Simulation summary

According to r2SCAN+rVV10, a Ni adatom on Mo(110) (remark: this method missed its lab check on metal adatoms) has an adsorption energy from the free atom (negative if bound) of -4.481 eV. At the r2SCAN+rVV10 level, an isolated Ru adatom on Ta(110) with 0.25 ML of Ru substituted into the surface layer (remark: this method missed its lab check on metal adatoms; the added element's arrangement is assumed) shows an adsorption energy from the free atom (negative if bound) of -6.321 eV. At the rev-vdW-DF2 level, a single Rh atom adsorbed on the bare Ta-terminated θ-TaN(0001) surface (remark: the same calculation in r2SCAN+rVV10 missed its lab check on metal adatoms) shows an adsorption energy from the free atom (negative if bound) of -7.093 eV. At the r2SCAN+rVV10 level, a single Cu adatom on Co(0001) with Mn in a quarter of its top layer (remark: this method missed its lab check on metal adatoms; the added element's arrangement is assumed) shows an adsorption energy from the free atom (negative if bound) of -3.740 eV. According to rev-vdW-DF2, a single silicon adatom on the clean (001) face of tetragonal W2N isostructural with β-Mo2N (remark: not checked against measurements; the surface is metastable, as it has a lower form) has an adsorption energy from the free atom (negative if bound) of -5.857 eV. According to rev-vdW-DF2, a single Y adatom on monolayer MoS2 (remark: the same calculation in r2SCAN+rVV10 missed its lab check on metal adatoms) has an adsorption energy from the free atom (negative if bound) of -2.476 eV. At the r2SCAN+rVV10 level, an isolated Ru adatom on Cu(111) covered with 0.25 ML of N (remark: this method missed its lab check on metal adatoms; the adatom is metastable, as it's lower once it enters or rearranges the surface; the added element's arrangement is assumed) shows an adsorption energy from the free atom (negative if bound) of -6.946 eV. At the DFT-PBEsol level, a single Ir adatom on Al(111) (remark: the same calculation in r2SCAN+rVV10 missed its lab check on metal adatoms; the adatom is metastable, as it's lower once it enters or rearranges the surface) shows an adsorption energy from the free atom (negative if bound) of -7.561 eV. According to r2SCAN+rVV10, a single Ru atom adsorbed on a pseudomorphic W single layer on Ru(0001) (remark: this method missed its lab check on metal adatoms; the added element's arrangement is assumed) has an adsorption energy from the free atom (negative if bound) of -6.576 eV. At the r2SCAN+rVV10 level, a lone C ad-atom directly on MgO(100), with no layer in between (remark: not checked against measurements) shows an adsorption energy from the free atom (negative if bound) of -2.803 eV. At the r2SCAN+rVV10 level, an isolated Cu adatom on W(110) whose top layer contains Zr at a fraction of 1/4 (remark: this method missed its lab check on metal adatoms; the added element's arrangement is assumed) shows an adsorption energy from the free atom (negative if bound) of -4.032 eV. According to rev-vdW-DF2, a lone Mo ad-atom directly on TaC(100), with no layer in between (remark: the same calculation in r2SCAN+rVV10 missed its lab check on metal adatoms) has an adsorption energy from the free atom (negative if bound) of -3.747 eV. At the DFT-PBEsol level, a single Ir adatom on Ir(111) with Ni in a quarter of its top layer (remark: the same calculation in r2SCAN+rVV10 missed its lab check on metal adatoms; the added element's arrangement is assumed) shows an adsorption energy from the free atom (negative if bound) of -6.607 eV. According to DFT-PBEsol, a lone P ad-atom directly on InP(110), with no layer in between (remark: not checked against measurements) has an adsorption energy from the free atom (negative if bound) of -2.642 eV. According to r2SCAN+rVV10, a single Ag adatom on Si(100)-(2×1), with one Cl on each dimer atom (remark: this method missed its lab check on metal adatoms; may depend on the cell and k-mesh) has an adsorption energy from the free atom (negative if bound) of -1.530 eV. According to DFT-PBEsol, a single rhodium adatom on rhodium (111) with copper on a quarter of the top-layer lattice sites (remark: the same calculation in r2SCAN+rVV10 missed its lab check on metal adatoms; the added element's arrangement is assumed) has an adsorption energy from the free atom (negative if bound) of -5.068 eV. At the RPBE level, a Co adatom on Ni(111) (remark: the same calculation in r2SCAN+rVV10 missed its lab check on metal adatoms) shows an adsorption energy from the free atom (negative if bound) of -3.103 eV. At the RPBE level, a Cr monomer on the bare TiN(111) surface with Ti termination (remark: the same calculation in r2SCAN+rVV10 missed its lab check on metal adatoms; the program warned about an electronic state; the slab's magnetism may be an artefact) shows an adsorption energy from the free atom (negative if bound) of -2.762 eV.